formula & symmetry & theory & reflectance (450 nm) [%] & reflectance (550 nm) [%] & reflectance (633 nm) [%] & reflectance (650 nm) [%] \\
\hline
Bi$_{2}$SrF$_{11}$ & Ibam, no. 72 & r²SCAN & 7 & 4 & 3 & 3 \\
AlZr$_{5}$ & P4/mmm, no. 123 & r²SCAN & 51 & 55 & 58 & 59 \\
Pt$_{2}$NiMg$_{3}$Y$_{3}$ & P$\bar{6}$2m, no. 189 & r²SCAN & 56 & 62 & 55 & 53 \\
ZrAgZn & P-6m2 & r²SCAN & 63 & 65 & 67 & 67 \\
Ga$_{3}$RhY$_{3}$Ge$_{2}$ & P$\bar{6}$2m, no. 189 & r²SCAN & 54 & 50 & 53 & 54 \\
ordered LaAu$_{2}$Ga$_{0.5}$Al$_{1.5}$ & P$\bar{4}$m2, no. 115 & r²SCAN & 50 & 56 & 56 & 57 \\
Cu$_{3}$Pt$_{4}$Ti$_{2}$ & C2/m, no. 12 & r²SCAN & 56 & 56 & 58 & 58 \\
Hf4AlN2 & Cmcm & r²SCAN & 46 & 47 & 52 & 52 \\
orthorhombic NiTiSi & - & r²SCAN & 51 & 52 & 55 & 54 \\
Pd$_{3}$NiTi$_{8}$ & P4/mmm, no. 123 & r²SCAN & 56 & 60 & 61 & 61 \\
TiNb14Sn & P4/mmm & r²SCAN & 54 & 54 & 63 & 64 \\
Ti2MnGa2 & P4/mbm & r²SCAN & 45 & 51 & 53 & 52 \\
BiZrHf$_{2}$ & P4/mmm, no. 123 & r²SCAN & 53 & 52 & 48 & 49 \\
Zn$_{8}$Mg$_{3}$Sc & P3m1, no. 156 & r²SCAN & 69 & 66 & 66 & 67 \\
La4IrAsS2 & P2/m & r2SCAN+rVV10 & 36 & 33 & 30 & 29 \\
Ag$_{2}$Cu$_{9}$Ca & R$\bar{3}$m, no. 166 & r²SCAN & 57 & 64 & 69 & 71 \\